Computed values

crystal & space group & method & remark & formation energy [eV/atom] \\
\hline
BiSc3Se6 & Pm & rVV10 & - & -1.3 \\
NbW3 & Ama2 & PBEsol & - & 0.1 \\
Ca3AgIn2 & P4/mmm & LAK & - & -0.4 \\
ZnScAsSe & R3m & optB88-vdW & - & -0.8 \\
MgO2S6Zn7 & P3m1 & SevenNet-l3i5 (machine-learned potential) & - & -1.0 \\
HfTi5W2Zn4 & I4/mmm & r²SCAN+D3(BJ) & - & -0.2 \\
BaPbHf2O6 & Cm & HSE06 & - & -2.9 \\
Ba3LaO4 & C2/m & r2SCAN & - & -2.9 \\
C2Hf4InLi & P-6m2 & r2SCAN & - & -0.6 \\
CrIr2Ru4Ti & Cmmm & HSE06 & - & -0.1 \\
Na2BiH & I4mm & r2SCAN & - & -0.3 \\
CdAl2Se4 (cadmium aluminum selenide) & Cccm & r2SCAN & - & -0.8 \\
HfN6Na2Zr3 & Cm & MACE-MPA-0 (machine-learned potential) & - & -1.4 \\
CuIrSi2Zn4 & P-6m2 & PBEsol & - & -0.1 \\
Ag2MgTe2 & P-3m1 & vdW-DF3-opt2 & - & -0.3 \\
Al2CaCu4Hf & P-6m2 & r2SCAN & - & -0.3 \\
chalcopyrite CdSb2Si & - & HSE06 & doubtful: it includes the strain energy of another functional's geometry & 0.0 \\
AlAs2Ga3N2 & Cm & HSE06 & - & -0.3 \\
GaSSi & R-3m & SevenNet-l3i5 (machine-learned potential) & doubtful: it includes the strain energy of another functional's geometry & -0.4 \\
CsNa2O6RbTi2 & Amm2 & LDA & doubtful: it includes the strain energy of another functional's geometry & -2.7 \\
Au2Ba3I2O4Sr & Cm & PBEsol & - & -2.0 \\
RuSZr & F-43m & AM05 & - & -0.6 \\
C2Nb4SiZn & P-6m2 & N12 & - & -0.6 \\
Ru6TaW & P4/mmm & r²SCAN+SOC & - & -0.1 \\